First-principles data

[rev-vdW-DF2] BCl₃ adsorption complex on clean Ru(0001), not dissociated, surface concentration 0.99E14 cm-2 (remark: the same calculation in r2SCAN+rVV10 missed its lab check; at best metastable, as a reacted form is lower in r2SCAN+rVV10): adsorption energy (negative if bound) = -1.66 eV
[binary-encounter-Bethe (BEB) theory on Hartree-Fock orbitals with an ωB97M-V threshold] gaseous WCp, name: (cyclopentadienyl)tungsten (remark: not checked against measurements; Hartree-Fock's electronic state may differ from DFT's; a ground state's spin is unsure; a structure keeps a stray imaginary mode): total cross section for ionization by electron impact at 50 eV = 17.4 Å², total cross section for ionization by electron impact at 70 eV = 17.7 Å², total cross section for ionization by electron impact at 100 eV = 16.8 Å², total cross section for ionization by electron impact at 200 eV = 13.0 Å², total cross section for ionization by electron impact at 500 eV = 7.51 Å², total cross section for ionization by electron impact at 1000 eV = 4.53 Å²